DFT results

With r²SCAN with HSE06 band edges, we obtain for the interface between Ni<sub>4</sub>B<sub>3</sub> and Ge (111) (remark: this method failed its lab check) an n-type barrier height of 0.58 eV and a p-type barrier height of 0.07 eV. Calculations on Cu<sub>2</sub>CdSnS<sub>4</sub> (001) [I-42m] covered by WN (10-12) [P-6m2] with r²SCAN+rVV10 with HSE06 band edges (remark: this method failed a lab check: a barrier's change between two metals on one substrate) yield an n-type barrier height of 0.40 eV and a p-type barrier height of 0.67 eV. Calculations on the interface between TaNi<sub>3</sub> and Ga<sub>2</sub>AsP (001) with r²SCAN with HSE06 band edges (remark: this method failed its lab check) yield an n-type barrier height of 1.04 eV and a p-type barrier height of 0.77 eV. Calculations on P63/mmc Mg(0001) on P-3m1 Ge2Sb2Te5(0001) with r²SCAN+rVV10 with HSE06 band edges (remark: this method failed a lab check: a barrier's change between two metals on one substrate) yield an n-type barrier height of -0.12 eV and a p-type barrier height of 0.46 eV. Calculations on SrCaGe (001) [Pnma] covered by ErMg (110) [Pm-3m] with r²SCAN+rVV10 with HSE06 band edges (remark: this method failed a lab check: a barrier's change between two metals on one substrate; 4f levels left out) yield an n-type barrier height of 0.23 eV and a p-type barrier height of 0.63 eV. Calculations on the interface between Ta<sub>5</sub>Si<sub>3</sub> and Si (100), with Hf segregated at the interface with r²SCAN with HSE06 band edges (remark: this method failed its lab check) yield an n-type barrier height of 0.44 eV and a p-type barrier height of 0.68 eV. With r²SCAN+rVV10 with HSE06 band edges, we obtain for monolayer WSe2 on Rh(100) (remark: this method failed a lab check: a barrier's change between two contacts, against spectra) an n-type barrier height of 0.951 eV and a p-type barrier height of 0.798 eV. Calculations on LaC2 on Si(110) with r²SCAN with HSE06 band edges (remark: this method failed its lab check) yield an n-type barrier height of 0.50 eV and a p-type barrier height of 0.62 eV.